Simulation summary

When the point defect As_P in PNO in P3_2, #145 (site fraction 1/18) is calculated with PBEsol+D3 (remark: doubtful: it includes the strain energy of another functional's geometry), the substitution energy is 3.7 eV.

We ran PET-OMat-S (machine-learned potential) on ordered Ta0.5Nb1.5CoSi2 in C2, #5 and found that its Hill shear modulus is 129.4 GPa, its Hill Young's modulus EH is 320.7 GPa, its highest zone-center phonon frequency of the computed cell is 473.4 cm-1, its E_mix (ref. Nb2CoSi2 and Ta2CoSi2, both Immm) is -1.375 meV per atom, its Hill-averaged Poisson ratio is 0.239 and its longitudinal sound speed in the polycrystalline material is 6.856 km s⁻¹.

We ran HSE06 on a BaAg2SiSe2Te2(1 1 0) slab in Fmm2, #42 (14.5 Å thick film) and found that its ionisation energy is 5.6 eV.

We ran r²SCAN on a film, in (100) orientation, of Fe2Pt2Ni5 (~12 Å thick, indexed on the ordered crystal's axes) and found that its workfunction is 4.8 eV.

We ran r2SCAN+rVV10 on Ti2RuNi2Al5 in P4/mmm, #123 and found that its density of states within about 0.2 eV of the Fermi energy is 0.547 states/eV per atom.

We ran mBEEF on Ta2Pd4AgHg2 in C2/m, #12 (remark: doubtful: it includes the strain energy of another functional's geometry) and found that its formation energy is -0.1 eV atom⁻¹.

When a (3 1 1) slab of cuprite (Cu2O) (3.8 Å thick film) is calculated with vdW-DF2, the electron affinity χ is 4.9 eV. When Cu2O (cuprite, Pn-3m) is measured, the electron affinity is 3.1 eV (300 K, approximate).

We ran r2SCAN+rVV10 on the point defect Va_Zr^0 in LiZrNiIn in F-43m, #216 (32-atom supercell, elemental reference states) and found that its defect formation energy is 2.1 eV.

When MgAcReO6 in P312, #149 is calculated with PBEsol, the static relative permittivity is 24.

When the (100) surface of Sr5CaZn6 in Cmmm (8.0 Å film) is calculated with r2SCAN+SOC, the density of states within about 0.2 eV of the Fermi energy is 0.852 states/eV per atom.

When a Sc5Ir4Pd(1 1 0) slab in P4/mmm, #123 (4.5 Å thick film) is calculated with HSE06, the calculated band-gap energy is 0.0 eV.

We ran PET-OMat-S (machine-learned potential) on a neutral Ti vacancy (next to 6 Se) in Hf3Ti2Se9Te in P3m1 (45-atom cell, from the pure elements) (remark: doubtful: it includes the strain energy of another functional's geometry) and found that its defect formation energy is 4.3 eV.

When the (100) surface of Sb5Se5S2 in C2/m (13.1 Å film) is calculated with HSEsol (remark: doubtful), the workfunction is 4.4 eV.

When Ba2Sn3O8 in C2/m is calculated with N12, the formation energy is -2.1 eV atom⁻¹.

When a K2MnH6(1 1 0) slab in Fm-3m, #225 (8.6 Å thick film) is calculated with MS0, the ionisation energy is 6.1 eV.

When the point defect P_S (site 3 of 5) in a sheet of Mo3S5Te (site fraction 1/15) is calculated with LDA (remark: doubtful), the ionisation energy is 5.2 eV.